DFT results

formula & symmetry & method & result & expt. \\
\hline
ZrGaKCl₆ & P4₂nm & r2SCAN+rVV10 shifted to the HSE06 gap & zero-frequency electronic refractive index 1.84; electronic contribution to the dielectric constant 3.38; refractive index n (λ = 589 nm) 1.91; double refraction at long wavelengths 0.055; birefringence Δn at 589 nm 0.077; Abbe number (νd) 14 & - \\
W₂AgYO₈ & P1̄ & r2SCAN shifted to the HSE06 gap & zero-frequency electronic refractive index 2.18; electronic contribution to the dielectric constant 4.75; refractive index n (λ = 589 nm) 2.26; double refraction at long wavelengths 0.194; birefringence Δn at 589 nm 0.229; Abbe number (νd) 20 & - \\
IrGdCl₆ & C2 & r2SCAN+rVV10 shifted to the HSE06 gap & zero-frequency electronic refractive index 1.96; electronic contribution to the dielectric constant 3.86; refractive index n (λ = 589 nm) 2.01; double refraction at long wavelengths 0.049; birefringence Δn at 589 nm 0.058; Abbe number (νd) 26 & - \\
SrB4O7 & Pmn21 & r2SCAN shifted to the HSE06 gap & zero-frequency electronic refractive index 1.70; electronic contribution to the dielectric constant 2.91; refractive index n (λ = 589 nm) 1.71; double refraction at long wavelengths 0.003; birefringence Δn at 589 nm 0.003; Abbe number (νd) 100 & refractive index 1.7353 (at 589 nm, middle principal value) \\
WLaBO₆ & P2₁ & r2SCAN shifted to the HSE06 gap & zero-frequency electronic refractive index 1.96; electronic contribution to the dielectric constant 3.83; refractive index n (λ = 589 nm) 1.99; double refraction at long wavelengths 0.006; birefringence Δn at 589 nm 0.006; Abbe number (νd) 39 & - \\
PrPbRbBr₆ & P3̄1c & r2SCAN+rVV10 shifted to the HSE06 gap & zero-frequency electronic refractive index 1.86; electronic contribution to the dielectric constant 3.44; refractive index n (λ = 589 nm) 1.91; double refraction at long wavelengths 0.037; birefringence Δn at 589 nm 0.045; Abbe number (νd) 21 & - \\
PbCs₂IBrCl₂ & I4mm & r2SCAN+rVV10 shifted to the HSE06 gap & zero-frequency electronic refractive index 1.88; electronic contribution to the dielectric constant 3.52; refractive index n (λ = 589 nm) 1.95; double refraction at long wavelengths 0.063; birefringence Δn at 589 nm 0.066; Abbe number (νd) 14 & - \\
Ca₂MgB₂O₆ & C2/m & r2SCAN shifted to the HSE06 gap & zero-frequency electronic refractive index 1.71; electronic contribution to the dielectric constant 2.93; refractive index n (λ = 589 nm) 1.73; double refraction at long wavelengths 0.076; birefringence Δn at 589 nm 0.079; Abbe number (νd) 66 & - \\
Zn₂GeS₄ & I4̄2m & r2SCAN shifted to the HSE06 gap & zero-frequency electronic refractive index 2.33; electronic contribution to the dielectric constant 5.42; refractive index n (λ = 589 nm) 2.43; double refraction at long wavelengths 0.017; birefringence Δn at 589 nm 0.013; Abbe number (νd) 18 & - \\
Sr2PaScSb4 & P2/m & r2SCAN+rVV10 shifted to the HSE06 gap & zero-frequency electronic refractive index 4.00; electronic contribution to the dielectric constant 16.0; refractive index n (λ = 589 nm) 3.33; double refraction at long wavelengths 0.495; birefringence Δn at 589 nm 0.291; threshold energy for direct absorption of 1 per micrometer 0.84 eV & - \\
AgLaOSe & P4/nmm & r2SCAN shifted to the HSE06 gap & zero-frequency electronic refractive index 2.56; electronic contribution to the dielectric constant 6.54; refractive index n (λ = 589 nm) 2.79; double refraction at long wavelengths 0.022; birefringence Δn at 589 nm 0.027; threshold energy for direct absorption of 1 per micrometer 2.22 eV & - \\
VCuAgO₄ & I4̄ & r2SCAN shifted to the HSE06 gap & zero-frequency electronic refractive index 2.26; electronic contribution to the dielectric constant 5.13; refractive index n (λ = 589 nm) 2.53; double refraction at long wavelengths 0.119; birefringence Δn at 589 nm 0.121; threshold energy for direct absorption of 1 per micrometer 2.61 eV & - \\
Ra2LuPaO6 & Fm-3m & r2SCAN shifted to the HSE06 gap & zero-frequency electronic refractive index 1.95; electronic contribution to the dielectric constant 3.81; refractive index n (λ = 589 nm) 1.98; Abbe number (νd) 49; threshold energy for direct absorption of 1 per micrometer 6.07 eV; computed blueshift of the absorption onset from the bandgap 0.70 eV & - \\
Hg₂LiIO₆ & R3̄ & r2SCAN shifted to the HSE06 gap & zero-frequency electronic refractive index 2.12; electronic contribution to the dielectric constant 4.49; refractive index n (λ = 589 nm) 2.20; double refraction at long wavelengths 0.098; birefringence Δn at 589 nm 0.115; threshold energy for direct absorption of 1 per micrometer 3.25 eV & - \\
Ag₃N₅O₆ & Cmc2₁ & r2SCAN shifted to the HSE06 gap & zero-frequency electronic refractive index 1.96; electronic contribution to the dielectric constant 3.83; refractive index n (λ = 589 nm) 2.03; double refraction at long wavelengths 0.558; birefringence Δn at 589 nm 0.644; Abbe number (νd) 18 & - \\
USr₂O₂N₂ & I4/mmm & r2SCAN shifted to the HSE06 gap with spin–orbit coupling & zero-frequency electronic refractive index 2.37; electronic contribution to the dielectric constant 5.63; refractive index n (λ = 589 nm) 2.63; double refraction at long wavelengths 0.359; birefringence Δn at 589 nm 0.618; threshold energy for direct absorption of 1 per micrometer 2.03 eV & - \\
VNiO₄ & Cm & r2SCAN+U shifted to the HSE06 gap & zero-frequency electronic refractive index 3.03; electronic contribution to the dielectric constant 9.20; refractive index n (λ = 589 nm) 3.57; double refraction at long wavelengths 0.630; birefringence Δn at 589 nm 0.527; threshold energy for direct absorption of 1 per micrometer 1.60 eV & - \\
SrGa2O4 & P21 & r2SCAN shifted to the HSE06 gap & zero-frequency electronic refractive index 1.74; electronic contribution to the dielectric constant 3.01; refractive index n (λ = 589 nm) 1.76; double refraction at long wavelengths 0.028; birefringence Δn at 589 nm 0.029; Abbe number (νd) 42 & - \\
Zn2As2O7 & C2/c & r2SCAN shifted to the HSE06 gap & zero-frequency electronic refractive index 1.79; electronic contribution to the dielectric constant 3.20; refractive index n (λ = 589 nm) 1.81; double refraction at long wavelengths 0.045; birefringence Δn at 589 nm 0.046; Abbe number (νd) 44 & - \\
AgLaCaTe₃ & P2₁/m & r2SCAN+rVV10 shifted to the HSE06 gap & zero-frequency electronic refractive index 2.83; electronic contribution to the dielectric constant 8.01; refractive index n (λ = 589 nm) 3.33; double refraction at long wavelengths 0.051; birefringence Δn at 589 nm 0.211; threshold energy for direct absorption of 1 per micrometer 2.07 eV & - \\
C₁₄H₁₄N₂O₂S₂ & P1̄ & r2SCAN+rVV10 shifted to the HSE06 gap & zero-frequency electronic refractive index 1.79; electronic contribution to the dielectric constant 3.19; refractive index n (λ = 589 nm) 1.84; double refraction at long wavelengths 0.211; birefringence Δn at 589 nm 0.228; Abbe number (νd) 21 & - \\
PbH₃SBr₃ & Cm & r2SCAN+rVV10 shifted to the HSE06 gap & zero-frequency electronic refractive index 2.09; electronic contribution to the dielectric constant 4.37; refractive index n (λ = 589 nm) 2.19; double refraction at long wavelengths 0.068; birefringence Δn at 589 nm 0.092; Abbe number (νd) 16 & - \\
Pb₅AgBr₁₂ & C2/m & r2SCAN+rVV10 shifted to the HSE06 gap & zero-frequency electronic refractive index 2.29; electronic contribution to the dielectric constant 5.24; refractive index n (λ = 589 nm) 2.37; double refraction at long wavelengths 0.199; birefringence Δn at 589 nm 0.271; threshold energy for direct absorption of 1 per micrometer 1.02 eV & - \\
AgCuSe₂O₈ & P1̄ & r2SCAN shifted to the HSE06 gap & zero-frequency electronic refractive index 2.15; electronic contribution to the dielectric constant 4.60; refractive index n (λ = 589 nm) 3.09; double refraction at long wavelengths 0.346; birefringence Δn at 589 nm 1.443; threshold energy for direct absorption of 1 per micrometer 2.07 eV & - \\